Calculated properties

Calculations on an O atom (bonded to 2 In, 1 Ga and 1 Zn; 2.98 Å from the defect) at an O vacancy holding one H (charge +1; as H on metal; the missing O was bonded to 1 In, 1 Ga and 1 Zn; nearest metals In at 1.7 Å, Ga at 2.1 Å, Zn at 2.2 Å, Zn at 2.8 Å and Ga at 3.0 Å) in amorphous InGaZnO4 (cooled at 3 K/ps) with HSE06 on r2SCAN geometries (remark: such values missed their lab check; a learned potential made the glass) yield a ¹⁷O quadrupolar coupling constant C_Q of 3.73 MHz.
With r2SCAN, we obtain for the tetragonal polymorph of Hf0.5Zr0.5O2 (P42/nmc) with cerium replacing 6.25% of the host cations (zero pressure, one Hf15Zr15Ce2O64 SQS) a min(apc, bpc, cpc) of 5.097 Å, a second-longest pseudocubic lattice parameter of 5.101 Å and a long-axis lattice parameter of the pseudocubic cell of 5.232 Å.
Calculations on gaseous VO2 (name: vanadium dioxide) with ωB97M-V//ωB97X-D3(BJ) (remark: not a one-electron transition, so may not be a spectrum's first strong band) yield an energy change of the anion on relaxation from the neutral geometry of -0.07 eV.
Calculations on dissociation of adsorbed cyclo[C(C(C)(CH3))CHCHC(C)CHCH] into cyclo[C(C(C)(CH3))CHCC(C)CHCH]* and H* on Ru(10-11) with optB88-vdW//rev-vdW-DF2 (remark: not checked against measurements) yield an energy of reaction with all species adsorbed separately of 0.12 eV.
With ωB97X-D3(BJ), we obtain for gaseous Ru(CO)(N2)⁺ (quartet, cation of: carbonyl(dinitrogen)ruthenium) a distance between the ruthenium and carbon atoms of 1.979 Å, a Ru–N distance (center to ligand) of 2.142 Å and an angle between the Ru–C and Ru–N bonds of 180 deg.
Calculations on a (110)-cut slab of B1-AlN (Fm-3m) with 10 cationic layers and vacuum on both sides (zero adsorbate coverage) with r2SCAN+rVV10 (remark: this method missed its lab check) yield a bulk-referenced out-of-plane strain between cation planes 1 and 2 (labeled from the surface, two-face average) of -15.7 %, a bulk-referenced out-of-plane strain between cation planes 2 and 3 (labeled from the surface, two-face average) of 9.0 %, a bulk-referenced out-of-plane strain between cation planes 3 and 4 (labeled from the surface, two-face average) of -3.7 %, a bulk-referenced out-of-plane strain between cation planes 4 and 5 (labeled from the surface, two-face average) of 2.0 % and a bulk-referenced out-of-plane strain between cation planes 5 and 6 (labeled from the surface, two-face average) of -1.4 %.
Calculations on the gas-phase electron–IrI(CO) collision process yielding the Ir(CO)⁺ fragment ion, a neutral I atom and 2 free electrons with CCSD(T)//ωB97X-D3(BJ) (remark: not checked against measurements; a ground state's spin is unsure) yield a reaction threshold energy from thermochemistry at 0 K of 10.86 eV.
Calculations on the gas-phase dissociation SiHMe2Cl → SiHMe2 + Cl with B2GP-PLYP-D3(BJ)//ωB97X-D3(BJ) (remark: not checked against measurements) yield a bond strength (BDE, 0 K) of 4.88 eV.
Calculations on substitutional hydrogen on the antimony site (H_Sb) in gallium antimonide (GaSb) (charge state -2, H relaxed off-center, resembling an interstitial–vacancy pair, free-carrier scattering neglected) with HSE06 (partly with r2SCAN force constants) + T-matrix and Boltzmann transport (remark: the same calculation in r2SCAN missed its lab check on dopants that give free carriers; the defect's scattering is probably a little low; from a small supercell, whose images affect the defect strongly; rough, as an atom is too loosely held to be harmonic) yield a lattice thermal conductivity at 300 K for a defect concentration of 1 × 10¹⁷ cm⁻³ of 40.1 W/(m·K), a κ_lat(300 K) at a defect concentration of 1×10¹⁸ cm⁻³ of 35.4 W/(m·K), a lattice thermal conductivity at 300 K for a defect concentration of 1 × 10¹⁹ cm⁻³ of 22.5 W/(m·K) and a κph (T = 300 K, N_def = 1 × 10²⁰ cm⁻³) of 9.14 W/(m·K).
Calculations on the reaction N-H* + SiH(NMe2)3 → N-SiH(NMe2)2* + HNMe2 (SiH(NMe2)3 = tris(dimethylamino)silane) on amorphous Si3N4 with 4.3 NH2 and 4.3 NH per nm² (1.16 nm² cell) with rev-vdW-DF2//r2SCAN+rVV10 (remark: r2SCAN+rVV10 missed its lab check on barriers; its edge-sharing tetrahedra may be unusually reactive; one patch of a glass that a learned potential made; the adsorbed and transition states count from slightly different forms of the surface; the slab has a lower form) yield an energy barrier with respect to the adsorbed state of 1.21 eV.
With ωB97M(2)//PBE0-D3(BJ), we obtain for the gas-phase reaction SiH2(NMe2)2 → SiH3(NMe2) + MeN=CH2 (remark: not checked against measurements) a ΔH_rxn at 298 K of 161.5 kJ mol⁻¹.
With r2SCAN+rVV10, we obtain for a threefold-coordinated Si atom (O_3≡Si•) near the interface of SiO2 on polar 4H-SiC faces (4.6 Å into the amorphous SiO2 from interface 1, the Si face, (0001), of 4H-SiC against SiO2, total charge 0, reaction: Si• + H2O → Si-OH + H) (remark: one path at one site in one model; not checked against measurements) an energy of reaction (final minus initial state) of -0.49 eV.
With r2SCAN-D4/SMD//B3LYP-D4, we obtain for the aqueous-phase H2O2 oxidation of the SiH(SiH3)2-SiH3 cluster model of Si at its Si-Si bond (stepwise oxidative pathway, 1 M etchant, 3 added explicit waters) (remark: this method missed its lab check; in ωB97M-V/SMD it lies below a neighboring minimum, so is no barrier from that side) a ΔG‡(TS1) relative to separated reactants (Si–O formation + 2 H transfers, 25 °C) of 82.0 kJ mol⁻¹.
Calculations on the band of the skeletal bend at W bonded to five F and two O (mixed with the Hf-F stretch of F bonded to Hf and W; skeletal bend at Hf bonded to F and six O; the 2nd highest in wavenumber of 3 such; 3 modes per cell) at the reacting site after the step O-H* + WF6 → O-WF5* + HF on hydroxylated m-HfO2(-111) (2.3 terminal OH and 2.3 μ-OH per nm²) (1.3 nm² per periodic cell) with PBEsol (remark: not checked against measurements; the product may have lower forms; less sure, as it couples to atoms that were held; rough, from few k-points) yield an IR band intensity per simulation cell (sum over both field directions parallel to the surface) of 460 km/mol.
Calculations on the reaction IiPr → C9H15N2* + H* (by C-H scission, on the surface's metal atoms; IiPr = 1,3-diisopropylimidazol-2-ylidene) on clean TiN(100) surface (surface cell area 1.16 nm², p = 10 Pa) with transition-state theory on optB88-vdW//r2SCAN+rVV10 (remark: r2SCAN+rVV10 missed its lab check on sticking probabilities; assumes that the H is carried off; crowded by its periodic images) yield a log10(net TOF / s⁻¹) at 150 °C, without competing reactions of -6.3, a log10(net TOF / s⁻¹) at 250 °C, without competing reactions of -2.8, a log10(net TOF / s⁻¹) at 350 °C, without competing reactions of -0.6 and a log10(net TOF / s⁻¹) at 450 °C, without competing reactions of -0.4.
With r2SCAN, we obtain for Ti on Hf's site in a stack of monoclinic HfO2(010) between TiN(001) electrodes with 3.7 more O per nm² (10.6 Å from the electrode's outer plane at interface 2, in the monoclinic HfO2, at a site bonded to 7 O, 9.4×10¹³ per cm²) (remark: one site in one model) a defect charge state with EF aligned to the electrode Fermi level of 0.00 e, a ΔN_Bader of the electrode due to the defect (positive for electrons gained) of -0.01, a titanium Bader charge of 2.35 e and a distance from the Ti atom to its nearest bonded neighbour, O of 1.87 Å.
Calculations on a single Ir adatom on bare Si0.5Ge0.5(100), with buckled dimers (p(2×2)) (allowing chemical reaction with the surface) with r2SCAN+rVV10 (remark: this method missed its lab check; an atom lies within the surface; it reacts with the surface, and a lower structure may well be missing) yield a −E_ads, relative to the free atom (positive for stable adsorption) of 6.31 eV.
With optB88-vdW//rev-vdW-DF2, we obtain for surface decomposition of HCO* to CO* + H* on the Si termination of Mo3Si(110) (remark: not checked against measurements) an energy of reaction with all species adsorbed separately of -0.48 eV.
With r2SCAN, we obtain for a freestanding 1.4 nm (110) film of Ta [Im-3m, cubic] (6-atomic-layer-thick film) (remark: not checked against measurements) an excess energy with respect to bulk at 0 K of 0.411 eV per atom and an excess energy normalized by the nominal surface area at 0 K of 2.55 J/m^2.
Calculations on a hydrogen interstitial defect (H_i) in B-Nb2O5 with DD-RSH-CAM (remark: a lower state may be missing; not checked against measurements) yield a 0–0 transition energy for hole capture starting from charge state 0 of 4.12 eV, a lattice relaxation energy for hole capture by the 0 charge state of 0.89 eV, an avg. phonon energy (h⁺ capture at q = 0) of 94 meV, a lower bound on the Huang–Rhys factor S for hole capture in charge state 0 of 9.5, a classical activation barrier to radiationless hole capture at a centre of charge 0 of 2.93 eV and a vertical emission energy for radiative hole capture by the 0 state of 3.23 eV.
Calculations on a hydrogen interstitial defect adjacent to sulfur at a substitutional site (H_i–S_Si) in Si (charge +1, C3v symmetry, local vibrational mode: the highest of 2, mainly a stretch of Si-H) with r2SCAN yield a fraction of the mode's kinetic energy localized on the defect's H atom of 0.97, a kinetic energy fraction of the mode localized on a Si neighbor at 1.51 Å from the defect H of 0.03 and an angle of the mode eigenvector to a ⟨111⟩ axis at the defect's hydrogen atom of 0 deg.
Calculations on a single gas-phase pair of neutral Ne atoms (lowest electronic state found, classical scattering by the repulsive part of the potential, Ne striking Ne at rest, by laboratory energy) with scalar-relativistic r2SCAN (remark: this method missed its lab check on noble gases' repulsion below 80 eV) yield a nuclear stopping cross-section Sn(E) at E = 200 eV of 205 eV Å², a nuclear stopping cross-section Sn(E) at E = 600 eV of 287 eV Å², a nuclear stopping cross-section Sn(E) at E = 2000 eV of 412 eV Å² and a nuclear stopping cross-section Sn(E) at E = 6000 eV of 475 eV Å².
Calculations on samarium-doped HfO2, monoclinic P21/c polymorph, 6.25% cation-site substitution, 1.56% of O sites vacant as compensation (zero pressure, one Hf30Sm2O63 SQS) with r2SCAN yield a mean static dielectric constant at fixed strain of 17.7, a lowest principal clamped static permittivity ε^S of 15.0, an intermediate principal static κ at fixed strain of 18.2 and a highest principal component of the static clamped-strain permittivity of 19.9.
With r2SCAN+rVV10, we obtain for the reaction O-H* + Ru(tmm)(CO)3 → O-Ru(CO)3(tmm·H)* (Ru(tmm)(CO)3 = tricarbonyl(trimethylenemethane)ruthenium) at a full inhibitor layer of (dimethylamino)trimethylsilane (bound by SiMe3(NMe2) + H* → SiC3H9* + C2H7N; 2.7 per nm²) on amorphous MoO3 with 4.1 × 10¹⁴ OH/cm² (model of Mo native oxide) (in-plane cell area 1.46 nm²) (remark: not checked against measurements; a surface atom is drawn up, over an unknown barrier; one patch of a glass that a learned potential made) a ΔE, separated reactants → adsorbed products of -0.14 eV.
Calculations on the gas-phase dissociative electron attachment e⁻ + CoH(CO) → CoH⁻ + CO with B2GP-PLYP-D3(BJ)//ωB97X-D3(BJ) (remark: not checked against measurements; a ground state's spin is unsure) yield a reaction threshold energy from thermochemistry at 0 K of 1.66 eV.
Calculations on zinc blende Al0.75Sc0.25N doped with 12.5% B on the cation sites (zero pressure, one Al30Sc12B6N48 SQS) with r2SCAN+rVV10 (remark: the same calculation in HSE06 missed its lab check) yield a calculated band gap (counting any defect levels) of 2.4 eV.
With harmonic transition-state theory on optB88-vdW//rev-vdW-DF2, we obtain for *MoO(CH3)Cl → *Mo(CH3)Cl + *O over Mo(110) (remark: the same calculation in rev-vdW-DF2 missed its lab check on barriers) a lg(k_fwd/s⁻¹) at 200 °C of 10.8, a lg(k_fwd/s⁻¹) at 300 °C of 11.2, a lg(k_fwd/s⁻¹) at 400 °C of 11.6 and a log10 kb (s⁻¹ per site, unit coverages) at 300 °C of 4.4.
With HSE06, we obtain for near-interfacial V_O in an amorphous HfO2/InGa3Zn2O8 bilayer, both layers amorphous (mixed Hf/Zn coordination (3 Hf, 1 Zn), 2.0 Å inside a-HfO2 from interface 1) (remark: one site in one model; one charge is only metastable; includes a wider rearrangement of the stack; a lower structure may be missing; this method missed its lab check; includes rebonding) a total mass-weighted displacement, +2/0 of 20.9 amu^½ Å.
With r2SCAN, we obtain for titanium-doped ZrO2, antipolar orthorhombic phase (Pbca), dopant concentration 6.25% of cation sites (polar-phase (111) in-plane lattice, ε∥ = +1%, this phase in its lowest-energy epitaxial orientation, single quasirandom Zr30Ti2O64 supercell) (remark: not checked against measurements) a min(apc, bpc, cpc) of 5.055 Å, a second-longest pseudocubic lattice parameter of 5.105 Å and a long-axis lattice parameter of the pseudocubic cell of 5.287 Å.
With LAK on r2SCAN geometries, we obtain for In2O3 (Ia-3) with Si on 3.12% of the In sites (9.5×10²⁰ cm⁻³) (periodic array of neutral dopants, site beside 6 O, at the undoped r2SCAN lattice, site symmetry -3, no spin-orbit coupling) (remark: not checked against measurements; another form is close in energy, and other methods may prefer it) an EF − E_CBM of 1.164 eV.
With HSE06-D3(BJ)//r2SCAN+rVV10, we obtain for the reaction Ga* + F* + SiCl4(g) → GaCl* + SiFCl3(g) at a top Ga atom (originally bonded to 5 F) on glassy GaF3 (1.39 nm² slab cell) (remark: not checked against measurements; one site of one small amorphous model) a reaction energy for uptake of the ligand of -0.89 eV.
With ωB97M-V/SMD//B3LYP-D4, we obtain for aqueous-phase Ge–H bond cleavage by H2O in a GeH(GeH3)2–H cluster representing germanium (direct mechanism in pure water, no adduct, 6 extra explicit H2O) (remark: this method missed its lab check) a ΔE_elec of the reactant complex vs. separated reactants of -32.2 kJ mol⁻¹, an electronic energy of the transition state relative to the separated reactants (Ge-O forms, Ge-H breaks and H transfer) of 149.4 kJ/mol and a relative electronic energy of the product complex (separated reactants set to zero) of -3.3 kJ mol⁻¹.